Formula & Case & Theory & Remark & Shift of the vacuum level by the adsorbate (relative to the adsorbate-free surface) [eV] \\
\hline
amorphous SiO$_{2}$ bearing 4.1 silicon-bound CH$_{3}$ groups per square nanometer & reacted hexafluorobutadiene (split into C5H3F5 (with CH3 from the slab, with no bond to the surface) and F (on Si)), 0.69 nm⁻² coverage & r2SCAN on r2SCAN+rVV10 geometries & one small patch, and a learned potential made the glass; other products may be lower & 0.13 \\